Compound, System, Method, Remark, Result
Zr at the coincidence interface of Mo(110) with Ti-terminated TiN(111), "one solute atom per 0.98 nm², matched at 14:13 surface cells, rotated by 0.8°, TiN strained by 0.2% and -2.7%", GGA-PBEsol, "the same calculation in r2SCAN missed its lab check; an idealized interface, with no sites tried inside the TiN", "Δ(2γ_int) per solute atom in the Rice-Wang model, solute on the TiN fracture surface (negative = embrittling) 0.97 eV"
"θ-CuAl₂(001)/WC-type TaN(0001) coincidence interface with Al and Ta terminations respectively, Cl on an Al site", "interfacial solute density of one atom per 1.08 nm², 3:15 surface cells in coincidence at 15°, TaN side strained by 0.1% and -3.7%", RPBE, "the same calculation in r2SCAN missed its lab check; an idealized interface, with no sites tried inside the TaN; the fracture surfaces are metastable; the conductor would break within itself first", "Δ(2γ_int) per solute atom in the Rice-Wang model, solute on the CuAl₂ fracture surface (negative = embrittling) -2.55 eV"
nitrogen at the Σ5 (001) twist grain boundary in face-centered cubic rhodium, solute coverage of one atom per 0.72 nm², RPBE, only its sign in r2SCAN was checked against measurements, "change in ideal work of separation per segregant atom, Rice-Wang thermodynamic model, segregant remaining at its as-fractured site (negative if embrittling) -0.79 eV"
nickel at the Σ11 (113)[11̄0] symmetric tilt boundary of body-centered cubic Mo, solute coverage of one atom per 0.99 nm², r2SCAN meta-GGA, only its sign was checked against measurements, "change in Griffith work of interfacial separation per solute atom (Rice-Wang, negative if embrittling), solute at the energetically preferred site on either fracture surface 0.06 eV; change in work of separation per unit area (solute at its most stable site on either fracture surface) 0.01 J/m2"
Ta impurity at the Σ9 (114)[11̄0] symmetric tilt grain boundary in face-centered cubic Cu, solute coverage of one atom per 1.08 nm², GGA-PBEsol, only its sign in r2SCAN was checked against measurements, "change in ideal work of separation per segregant atom, Rice-Wang thermodynamic model, segregant remaining at its as-fractured site (negative if embrittling) 0.58 eV"